Simulation summary

With r²SCAN+U, we obtain for BaV2O6 [C222] a volume per atom of 16 A^3/atom.